Calculated properties

Compound; Case; Functional; Remark; Result
the reaction Al(Me-amd)(C2H5)2* → Al(Me-amd)(C2H5)* + C2H5* on Al/Co-terminated CoAl(110); Me-amd: N,N'-dimethylacetamidinate; harmonic transition-state theory on optB88-vdW//rev-vdW-DF2; the same calculation in rev-vdW-DF2 missed its lab check on barriers; "decadic logarithm of the forward rate coefficient in s⁻¹ at 200 °C 7.8; decadic logarithm of the forward rate coefficient in s⁻¹ at 300 °C 8.5; decadic logarithm of the forward rate coefficient in s⁻¹ at 400 °C 9.0; common logarithm of the rate constant of the back reaction in s⁻¹ per site, at 300 °C and unit coverages 4.2; log10 of the reactive uptake coefficient per gas-surface collision at T = 300 °C 0.0"
HF + Si(OH)(SiH₃)₃ → SiF(SiH₃)₃ + H₂O (in water); pure water as a continuum only, non-dissociated solutes at 1 mol/L; ωB97M-V/SMD//B3LYP-D4; "checked against only a few measurements; the continuum hydrates HF too weakly"; "ΔG at 25 °C -31.5 kJ mol⁻¹; electronic reaction energy -39.8 kJ mol⁻¹"
gaseous propionic acid (EtCOOH); O atom (bonded to H and C), single molecule in vacuum; HSE06 ΔSCF on r2SCAN+rVV10 geometries; -; "binding energy E_b of the oxygen 1s level with respect to the vacuum level on a scale anchored to one measured peak 540.02 eV; oxygen 1s core-electron binding energy shift (ΔCEBE) from O bonded to 2 H in gaseous H₂O 0.12 eV"
dissociation of adsorbed CH₃CC into CH₂CC* and H* on Si-terminated TaSi₂(101̄2); -; optB88-vdW//rev-vdW-DF2; the same calculation in rev-vdW-DF2 missed its lab check; activation energy from the adsorbed reactant 1.42 eV